First-principles data

cubic LiBeSb (F-43m, #216) was studied in HSE06 with spin-orbit coupling where it matters, where its conduction-band effective mass equals 0.43 m_0. Within r²SCAN, monoclinic K2SrZn2O4 (C2/m, #12) is found to have a formation energy of -1.86 eV atom⁻¹. cubic ZrPd3 (Pm-3m, #221) was studied in r²SCAN, where its crystal density equals 10.66 g/cm³, its signed distance to the hull of all other phases (positive above) equals 27 meV/atom, its cohesion energy equals 5.32 eV atom⁻¹ and its electronic DOS g(E_F) equals 0.25 per eV per atom. trigonal Ge2PoO6 (P-31m, #162) was studied in DD-RSH-CAM with spin-orbit coupling, where its computed band gap E_g equals 3.20 eV. monoclinic Fr2PoO3 (P21/c, #14) was studied in r²SCAN, where its volume per atom equals 27.0 Å^3/atom. Within the Bethe-Salpeter equation (on r2SCAN's bands), Sn2(BF4)Cl3 (P31m) is found to have a S_1 exciton binding energy (BSE) of 0.369 eV, an energy of the first bright exciton relative to the lowest singlet exciton of 0.000 meV and a total oscillator strength of the lowest bright exciton of 0.69 per nm³. LiCaSb (P4/nmm) was studied in r2SCAN+rVV10, where its formation energy equals -1.09 eV atom⁻¹. monoclinic Ba2HgZnS4 (P21, #4) was studied in r²SCAN, where its net magnetic moment μ equals 0.00 μ_B/atom. Within GGA-PBEsol, trigonal LiMgGa (P3m1, #156) is found to have a net magnetic moment μ of 0.00 μ_B/atom. orthorhombic Sc3RhC4 (Immm, #71) was studied in r2SCAN+rVV10, from the Fermi surface, where its average plasma frequency ω_p equals 3.53 eV. monoclinic Ba2Sr4N3H3 (Cm, #8) was studied in r²SCAN, where its electronic part of the relative permittivity at the r²SCAN level equals 5.54. rhombohedral KRhO2 (R-3m, #166) was studied in r²SCAN, where its electronic part of the relative permittivity at the r²SCAN level equals 5.87. Within r2SCAN+rVV10, KHfF5 (C2221) is found to have a net magnetic moment μ of 0.00 μ_B/atom. Within r2SCAN+rVV10, orthorhombic TlVS3 (Cmc21, #36) is found to have a volume per atom of 21.9 Å^3/atom. Within r2SCAN+rVV10, SrSbSe2F (P4/nmm) is found to have a crystal density of 5.36 g/cm³, a signed distance to the hull of all other phases (positive above) of -3 meV/atom, a cohesion energy of 4.10 eV atom⁻¹ and an electronic DOS g(E_F) of 0.01 per eV per atom. Within r²SCAN, hexagonal Rh3InSnSb (P-6, #174) is found to have a formation energy of -0.45 eV atom⁻¹.